Simulation summary

When a (010)-oriented monoclinic BaCd2Cs2Se4 surface (C2/m, monoclinic) (6.7 Å thick layer) is calculated with DFT-PBEsol, the surface energy σ is 0.5 J/m². We ran DFT-r2SCAN on monoclinic BS2Se3Y6 (C2/m, monoclinic) and found that its atomic volume is 22 A^3/atom.